The recoil ejection of HfCl2 from the surface of rearranged form of bare monoclinic HfO2(001), then modified (added HCl: 5.7 per nm²) (kick along the outward normal to the group HfCl2 as a whole with ligands that it shared with its neighbours, which has 5 Hf-O and 1 Cl-Hf bonds to the surface and whose Hf lies 2.20 Å below the highest atom, 1.06 nm² cell at 0 K, one trajectory after a recoil of 10.75 eV, the departing fragment being the kicked atoms with any ligands that hung on them, less any that have broken away) was studied in r2SCAN molecular dynamics (remark: may be off, as the trajectory didn't conserve energy well), where its rise of the departing fragment (at 317.39 fs) equals 3.50 Å, its rise of the departing fragment (at 498.89 fs) equals 4.00 Å and its rise of the departing fragment (at 601.79 fs) equals 4.50 Å.